Simulation summary

PBEsol predicts that the (11$\bar{2}$0) surface plane of CoPt$_3$Ni$_3$ (R3m) (4.0-Å-thick slab) has a total magnetic moment per atom of 0.85 μB/atom.

HSE06 gives Co$_2$PdNi$_2$ (I4/mmm) a total magnetic moment per atom of 1.16 μB/atom.

rev-vdW-DF2+SOC gives a (0001) film of FeCo4 (about 8 Å thick ({111} on the underlying cubic axes), with Ni for the outermost Co) a total magnetic moment per atom of 1.59 μB/atom.

LDA (VWN) gives the (111) surface plane of HoIn$_3$ (Pm$\bar{3}$m) (5.3-Å-thick slab) a total magnetic moment per atom of 0.87 μB/atom.

PBEsol predicts that Ba$_2$VO$_4$ (I4/mmm) has a total magnetic moment per atom of 0.11 μB/atom.

r2SCAN+D3(BJ)-ATM gives the (001) surface plane of VNbO$_4$ (I4$_1$/a) (10.1-Å-thick slab) a total magnetic moment per atom of 0.33 μB/atom.

PBEsol predicts that Ba$_2$LaRuS$_5$O (I4mm) (remark: not the ground state) has a total magnetic moment per atom of 0.22 μB/atom.

HSE06 gives SmMoO$_4$ (I4$_1$/amd) a total magnetic moment per atom of 1.00 μB/atom.